MnCo3Ge2 (P-3m1) by r2SCAN meta-GGA -> states at the Fermi level per eV per atom of its element (Mn 3d) 0.30, states at the Fermi level per eV per atom of its element (Co 3d) 0.30, states at the Fermi level per eV per atom of its element (Ge 4s) 0.054, states at the Fermi level per eV per atom of its element (Ge 4p) 0.17
ZrTiAl (Cmcm, No. 63) by r2SCAN meta-GGA -> states at the Fermi level per eV per atom of its element (Zr 4d) 0.70, states at the Fermi level per eV per atom of its element (Ti 3d) 0.96, states at the Fermi level per eV per atom of its element (Al 3p) 0.25
TmRuGe (Pnma) by r2SCAN meta-GGA -> states at the Fermi level per eV per atom of its element (Tm 5d) 0.69, states at the Fermi level per eV per atom of its element (Ru 4d) 0.90, states at the Fermi level per eV per atom of its element (Ge 4s) 0.025, states at the Fermi level per eV per atom of its element (Ge 4p) 0.48
DyFe4Si2 (Pnnm) by r2SCAN meta-GGA -> states at the Fermi level per eV per atom of its element (Dy 5d) 0.42, states at the Fermi level per eV per atom of its element (Fe 3d) 0.42, states at the Fermi level per eV per atom of its element (Si 3p) 0.28
FrCuCrTe3 (P2_1/m, No. 11) by r2SCAN+rVV10 -> states at the Fermi level per eV per atom of its element (Cu 3d) 0.22, states at the Fermi level per eV per atom of its element (Cr 3d) 0.17, states at the Fermi level per eV per atom of its element (Te 5s) 0.006, states at the Fermi level per eV per atom of its element (Te 5p) 0.35
CaSnSb2 (I4/mcm, No. 140) by r2SCAN+rVV10 -> states at the Fermi level per eV per atom of its element (Ca 3d) 0.10, states at the Fermi level per eV per atom of its element (Sn 5s) 0.079, states at the Fermi level per eV per atom of its element (Sn 5p) 0.073, states at the Fermi level per eV per atom of its element (Sb 5s) 0.012, states at the Fermi level per eV per atom of its element (Sb 5p) 0.26
TaRuRhCu (F-43m) by r2SCAN meta-GGA -> states at the Fermi level per eV per atom of its element (Ta 5d) 0.59, states at the Fermi level per eV per atom of its element (Ru 4d) 1.31, states at the Fermi level per eV per atom of its element (Rh 4d) 0.79, states at the Fermi level per eV per atom of its element (Cu 3d) 0.56
YRu2RhB2 (Cmmm) by r2SCAN meta-GGA -> states at the Fermi level per eV per atom of its element (Y 4d) 0.39, states at the Fermi level per eV per atom of its element (Ru 4d) 0.91, states at the Fermi level per eV per atom of its element (Rh 4d) 0.48, states at the Fermi level per eV per atom of its element (B 2p) 0.13
Ti2MnSi3 (P6_3/mmc, No. 194) by r2SCAN meta-GGA -> states at the Fermi level per eV per atom of its element (Ti 3d) 0.97, states at the Fermi level per eV per atom of its element (Mn 3d) 1.00, states at the Fermi level per eV per atom of its element (Si 3p) 0.10
Mg6Co2In (Immm, No. 71) by r2SCAN meta-GGA -> states at the Fermi level per eV per atom of its element (Co 3d) 0.68, states at the Fermi level per eV per atom of its element (In 5s) 0.045, states at the Fermi level per eV per atom of its element (In 5p) 0.59
SrCd2Ga2 (I4/mmm, No. 139) by r2SCAN meta-GGA -> states at the Fermi level per eV per atom of its element (Sr 4d) 0.35, states at the Fermi level per eV per atom of its element (Cd 4d) 0.014, states at the Fermi level per eV per atom of its element (Ga 4s) 0.036, states at the Fermi level per eV per atom of its element (Ga 4p) 0.48
Y2RhZn3 (Cm, No. 8) by r2SCAN meta-GGA -> states at the Fermi level per eV per atom of its element (Y 4d) 0.95, states at the Fermi level per eV per atom of its element (Rh 4d) 0.42, states at the Fermi level per eV per atom of its element (Zn 3d) 0.010